DFT results

When the (110) surface plane of LaNiO6RuSr (Pc) is calculated with DFT-r2SCAN (remark: may be polar), the surface energy is 1.47 J/m2.